Calculated properties

Within r2SCAN+rVV10, the reaction Se-Se + HCl → Se-Cl + H-Se of one molecule with one Se-Se bond in a-As2Se3 (at one 2.35 Å bond picked as typical, with the attacked Se bonded to 1 Se and 1 As, and the leaving Se to 1 Se and 1 As at an angle of 103° to the bond, with the molecule beside it, before it reacts) (remark: a learned potential made the glass) is found to have a Bader charge of the attacked Se of -0.15 e, a Bader charge of the leaving Se of -0.17 e, a Bader charge of the molecule's Cl of -0.45 e and a Bader charge of the transferred H of 0.34 e.
Within r2SCAN+rVV10, the reaction Se-Se + HCl → Se-Cl + H-Se of one molecule with one Se-Se bond in a-GeSe2 (at one 2.44 Å bond picked as typical, with the attacked Se bonded to 1 Ge and 1 Se, and the leaving Se to 1 Ge and 1 Se at an angle of 93° to the bond, at the transition state) (remark: a learned potential made the glass; other bonds change too; the gap nearly closes, so one determinant may be unreliable) is found to have a Bader charge of the attacked Se of -0.12 e, a Bader charge of the leaving Se of -0.43 e, a Bader charge of the molecule's Cl of -0.53 e and a Bader charge of the transferred H of 0.26 e.